ZrGeO4 in Cmmm by PBEsol -> hole effective mass (harmonic mean over directions) 1.697 m0, polycrystalline shear modulus in the Voigt-Reuss-Hill approximation 109.6 GPa, polycrystalline Young's modulus (Hill) 282.6 GPa, Poisson's ratio (Hill) 0.289, aggregate compressional wave velocity VP 8.064 km s⁻¹